First-principles data

* vacancy-compensated Li-doped Pca2₁ Hf0.5Zr0.5O2, Li on 6.25% of cation sites and vacancies on 4.69% of O sites, zero stress, one Hf15Zr15Li2O61 SQS supercell, coherent switching, oxygen moving across the cation planes, Pbcm pathway: r2SCAN+rVV10 (remark: not checked against measurements; the polar phase is strongly distorted) ferroelectric switching barrier 169.3 meV per formula unit, energy difference between the reversed and initial states at fixed dopant positions 26.1 meV per formula unit, half of the polarisation reversal 2P_s along the c-axis 71.6 μC cm⁻²
* wurtzite AlN co-doped with Ca (16.7% of cation sites) and Hf (16.7% of cation sites), (0001) film biaxially strained by +1%, one Al32Ca8Hf8N48 SQS, P reversal in 48 f.u., lowest path found, path unconstrained: DFT (LDA) (remark: not checked against measurements) ferroelectric switching barrier 42.8 meV per formula unit
* vacancy-compensated Er-doped Pca2₁ ZrO2, Er on 6.25% of cation sites and vacancies on 1.56% of O sites, (111) film, +2% biaxial strain, Zr30Er2O63 SQS cell, homogeneous polarization switching with polar and spacer layers interchanged: DFT-PBEsol (remark: not checked against measurements) ferroelectric switching barrier 15.6 meV per formula unit, energy difference between the reversed and initial states at fixed dopant positions 8.9 meV per formula unit, half of the polarisation reversal 2P_s along the c-axis 41.5 μC cm⁻²
* vacancy-compensated Lu-doped Pca2₁ ZrO2, Lu on 6.25% of cation sites and vacancies on 1.56% of O sites, (111) film biaxially strained by 0%, one Zr30Lu2O63 SQS, P reversal in 32 f.u., lowest path found, path unconstrained: r2SCAN+rVV10 (remark: not checked against measurements) ferroelectric switching barrier 28.0 meV per formula unit
* Al0.75Sc0.25N (wurtzite, compensated vacancies, cation sites 2.08% vacant, N sites 2.08% vacant), fully relaxed, one Al35Sc12N47 SQS, lowest unconstrained polarization switching pathway found for 48 f.u.: r2SCAN+rVV10 (remark: not checked against measurements) ferroelectric switching barrier 55.9 meV per formula unit
* FE-phase HfO2 (Pca21) with [Sr] = 6.25% of cation sites, compensating [V_O] = 3.12% of O sites and the dopants filling consecutive cation c-planes one by one, lowest unconstrained ferroelectric switching pathway identified for 32 f.u., Hf30Sr2O62 supercell, zero external stress: r2SCAN+rVV10 (remark: not checked against measurements) ferroelectric switching barrier 51.4 meV per formula unit
* wurtzite AlN co-doped with Mg (8.33% of cation sites) and Si (8.33% of cation sites), (0001)-oriented film at +3% epitaxial strain, biaxial, one Al40Mg4Si4N48 special quasirandom structure, uniform switching through the hexagonal layered (h-BN-type) phase: DFT (LDA) (remark: not checked against measurements) ferroelectric switching barrier 175.1 meV per formula unit, energy difference between the reversed and initial states at fixed dopant positions 2.2 meV per formula unit, half of the polarisation reversal 2P_s along the c-axis 120.9 μC cm⁻²
* polar orthorhombic (Pca21) ZrO2 with Ga on 6.25% of the cation sites and compensating vacancies on 1.56% of the O sites, (001) film at 0% biaxial strain, one quasi-random Zr30Ga2O63 cell, uniform polarization reversal with the polar and spacer layers swapping roles: HSE06 on r2SCAN+rVV10 geometries (remark: not checked against measurements) ferroelectric switching barrier 23.4 meV per formula unit
* polar orthorhombic (Pca21) Hf0.5Zr0.5O2, (101) film biaxially strained by 0%, one Hf16Zr16O64 SQS, P reversal in 32 f.u., lowest path found, path unconstrained: HSE06 on r2SCAN+rVV10 geometries (remark: not checked against measurements) ferroelectric switching barrier 67.3 meV per formula unit
* vacancy-compensated Ca-doped Pca2₁ Hf0.25Zr0.75O2, Ca on 3.12% of cation sites and vacancies on 1.56% of O sites, stress-free, single Zr24Hf7CaO63 special quasirandom structure, collective polarization reversal through the nonpolar tetragonal intermediate: HSE06 on r2SCAN+rVV10 geometries (remark: not checked against measurements) ferroelectric switching barrier 36.6 meV per formula unit
* La/V co-substituted Pca2₁ HfO2 (La on 6.25% of cation sites, V on 6.25% of cation sites), mechanically free, single SQS configuration Hf28La2V2O64, uniform polarization flip, spacer layers turn polar and polar layers turn into spacers: DFT-PBEsol (remark: not checked against measurements; another path to the same state is lower) ferroelectric switching barrier 45.7 meV per formula unit
* La/Nb co-substituted Pca2₁ ZrO2 (La on 6.25% of cation sites, Nb on 6.25% of cation sites), (001) film biaxially strained by -2%, one Zr28La2Nb2O64 SQS, P reversal in 32 f.u., lowest path found, path unconstrained: HSE06 on r2SCAN+rVV10 geometries (remark: not checked against measurements) ferroelectric switching barrier 15.8 meV per formula unit
* C-substituted o-ZrO2 (Pca2₁, polar) with C on 3.12% of anion sites and compensating vacancies on 3.12% of O sites, Zr32C2O60 simulation cell under stress-free conditions, homogeneous 180° switching with the roles of the ferroelectric and spacer layers reversed: DFT (LDA) (remark: not checked against measurements) ferroelectric switching barrier 49.4 meV per formula unit, energy difference between the reversed and initial states at fixed dopant positions 48.1 meV per formula unit, half of the polarisation reversal 2P_s along the c-axis 47.5 μC cm⁻²
* polar orthorhombic (Pca21) Hf0.25Zr0.75O2 with Ba on 3.12% of the cation sites and compensating vacancies on 1.56% of the O sites, stress-free, one quasi-random Zr24Hf7BaO63 cell, uniform polarization reversal with oxygen crossing the cation planes, through Pbcm: HSE06 on r2SCAN+rVV10 geometries (remark: not checked against measurements) ferroelectric switching barrier 162.0 meV per formula unit
* La,Gd-codoped polar orthorhombic (Pca2_1) Hf0.5Zr0.5O2 with La on 6.25% and Gd on 6.25% of the cation sites and compensating vacancies on 3.12% of the O sites, zero stress, one Hf14Zr14La2Gd2O62 SQS supercell, coherent switching, oxygen moving across the cation planes, Pbcm pathway: HSE06 on r2SCAN+rVV10 geometries (remark: not checked against measurements) ferroelectric switching barrier 183.5 meV per formula unit
* Y-doped wurtzite AlN with Y on 16.7% of cation sites, confined to alternate (0001) planes, σ = 0, Al40Y8N48 cell, uniform +P → layered hexagonal → −P switching: r2SCAN+rVV10 (remark: not checked against measurements) ferroelectric switching barrier 263.2 meV per formula unit, energy difference between the reversed and initial states at fixed dopant positions -0.1 meV per formula unit